crystal	system	method	remark	quadrupole coupling C_Q of ⁷¹Ga [MHz]
InGaZnO4 (amorphous, quench rate = 3 K/ps)	Ga atom (bonded to 4 O; 2.94 Å from the defect) at an O vacancy (charge +2; the missing O was bonded to 2 In and 1 Zn; nearest metals In at 2.2 Å, Zn at 2.5 Å, Ga at 2.9 Å, In at 3.4 Å and Zn at 3.5 Å)	LAK on r2SCAN geometries	such values missed their lab check; a learned potential made the glass	-14.4